ZnSe, germanium incorporated on the zinc sublattice, charge +2, atom: Zn with 4 Se at 2.42 to 2.57 Å, 4.1 Å from the defect
functional: r2SCAN ΔSCF
remark: such values missed their lab check, which had only other elements
Zn 2p core-level binding energy shift from the defect-free crystal: 0.75 eV
Zn 2p BE shift due to initial-state effects, relative to the perfect lattice: 0.76 eV
final-state contribution to the Zn 2p core-level shift relative to the perfect crystal: -0.01 eV

InGaAs2, recoiling Ga atom, CuAu-ordered zinc blende structure, bonded to 4 As, 144-atom cell at 0 K, kicked along [-0.61 -1 0.69], 12° from pointing at a bonded neighbour, on a line that passes 0.5 Å from the As atom 2.4 Å ahead
functional: r2SCAN molecular dynamics
maximum displacement of the primary knock-on atom after a recoil of 17.2 eV: 1.84 Å

the reaction Mo(C6H6)(CO)3* → Mo(cyclo[CCHCHCHCHCH])(CO)3* + H* on Mo(110) precovered with 11.4 H per nm², 1.75 nm² cell
functional: optB88-vdW//rev-vdW-DF2
remark: the same calculation in rev-vdW-DF2 missed its lab check on clean surfaces' barriers; the barrier may be too high, as the path starts above the reactants' lowest state
activation energy from the adsorbed reactant: 2.39 eV
transition-state energy relative to the gas-phase reactant: -1.84 eV

the gas-phase dissociation TeH(OtBu)⁻ → Te(OtBu) + H⁻
functional: ωB97M-V//ωB97X-D3(BJ)
remark: not checked against measurements
E_diss at 0 K: 2.57 eV

otherwise clean GaN(10-10) surface, reaction N2H4(g) + CH3* → N2H3* + CH4(g) (exchange with a surface group; the molecule's H atom bonds to the surface group's C atom, and the rest of the molecule stays on the surface) at a surface Ga atom, neighbouring N capped by H, 1.32 nm² simulation cell
functional: rev-vdW-DF2//r2SCAN+rVV10
remark: not checked against measurements
adsorption energy before reaction (negative if bound): -2.00 eV
energy of reaction between isolated reactants and isolated products: -0.71 eV
reaction energy to the adsorbed product state, referenced to the separated reactants, before desorption: -0.91 eV
desorption energy E_des (gaseous product): 0.21 eV

amorphous solid Ti72C18N10, melt-quench model
functional: r2SCAN on PBEsol geometries
remark: a learned potential made the glass
rough relative contribution of titanium to the PDOS at the Fermi level: 98 %
rough relative contribution of carbon to the PDOS at the Fermi level: 2 %
rough relative contribution of nitrogen to the PDOS at the Fermi level: 1 %

amorphous InZnO_x (In/Zn = 1/5), Zn atom (bonded to 3 O; to 4 O without the defect; 2.43 Å from the defect) at interstitial H (charge -1; as a hydroxyl; nearest metals Zn at 2.4 Å, Zn at 2.4 Å, Zn at 2.4 Å, Zn at 2.6 Å and Zn at 2.7 Å)
functional: HSE06 on r2SCAN geometries
remark: such values missed their lab check; a learned potential made the glass; metals trap two of the electrons, and in HSE06 such forms are almost never as stable as charge +1; includes a lasting rearrangement of the glass
C_Q(⁶⁷Zn): 24.6 MHz

isolated system of one neutral lanthanum atom and one neutral lead atom, lowest-energy electronic solution found, vs. two non-interacting atoms
functional: scalar-relativistic ωB97M-V
remark: not checked against measurements
interaction energy ΔE_int at 0.4 Å: 9612.2 eV
interaction energy ΔE_int at 0.45 Å: 6766.6 eV
interaction energy ΔE_int at 0.5 Å: 4916.5 eV
interaction energy ΔE_int at 0.6 Å: 2709.8 eV
interaction energy ΔE_int at 0.7 Å: 1572.3 eV
interaction energy ΔE_int at 0.8 Å: 962.0 eV